We ran PBE0-D3(BJ)/SMD//B3LYP-D4 with no outer waters on the aqueous half-reaction [Pt(OH)3(H2O)3]⁺ + 2 H⁺ + 2 e⁻ ⇌ [Pt(OH)(H2O)3]⁺ + 2 H2O (remark: the same calculation in ωB97M-V/SMD missed its lab check; the method's mean absolute error on like measurements is 0.38 V) and found that its standard reduction potential E° versus the standard hydrogen electrode is 1.02 V.